Simulation summary

Li4Al2Ti5Nb4O25 (P1) / r²SCAN / bulk modulus: 168 GPa
Gd5Sc3O12 (I212121, #24) / r²SCAN / bulk modulus: 151 GPa
La2Ni2I (C2, #5) / r²SCAN / bulk modulus: 51 GPa
V2W3O14 (P2/c, #13) / r2SCAN+U / bulk modulus: 106 GPa
Ti3Se4 (P63/m, #176) / GGA-PBEsol / bulk modulus: 68 GPa
NaAl2TaN4 (R-3m) / r²SCAN / bulk modulus: 161 GPa
MnVO3 (Cc, #9) / r²SCAN / bulk modulus: 193 GPa
NdHfSi4C2N5 (Cc) / r²SCAN / bulk modulus: 199 GPa
InZr4N3 (P63/mmc, #194) / r²SCAN / bulk modulus: 184 GPa
Y2O2(O2) (C2/m) / r²SCAN / bulk modulus: 149 GPa
ZnB4N4 (P-6m2, #187) / r2SCAN+rVV10 / bulk modulus: 124 GPa
CaTeO4 (calcium tellurate) (Pbcn, #60) / r²SCAN / bulk modulus: 95 GPa
DySi3O (P21/m) / r2SCAN+rVV10 / bulk modulus: 79 GPa
HgIn2S3I2 (C2, #5) / r2SCAN+rVV10 / bulk modulus: 24 GPa
LiCa2C12As (P-3m1, #164) / r²SCAN / bulk modulus: 127 GPa
delafossite CuScO2 (R-3m) / r²SCAN / bulk modulus: 150 GPa
LiZr4S7 (R3m, #160) / r2SCAN+rVV10 / bulk modulus: 49 GPa
Cu2NiTiO4 (C2/c, #15) / r2SCAN+U / bulk modulus: 157 GPa
NiO2 (P2/m) / r²SCAN / bulk modulus: 169 GPa
Cs2Cd3Te4 (P42/mcm, #132) / r2SCAN+rVV10 / bulk modulus: 21 GPa
alpha-sodium trioxovanadate(V) / r2SCAN+rVV10 / bulk modulus: 37 GPa
Ti9Ge7 (I-42m, #121) / r²SCAN / bulk modulus: 138 GPa
CdSn2O5 (C2/c, #15) / r2SCAN+rVV10 / bulk modulus: 160 GPa
CuPdSe2Cl (Pnma, #62) / r2SCAN+rVV10 / bulk modulus: 76 GPa